Computed values

Task: estimate the HSE06 hybrid DFT result for a Ni_Co center in trigonal Ru5Co [P-3m1] (Ni doping level: 16.7%).
Answer: N(E) within ~0.4 eV of EF 0.618 states/eV per atom, spin polarization near EF 4.02 % and maximum local spin moment 2.379 Bohr magnetons

Q: What does HSE06 hybrid DFT give for the (111) surface of Sc2CrH6 [Fm-3m] (15.0 Å film)?
A: The specific surface energy is 1.06 J m-2.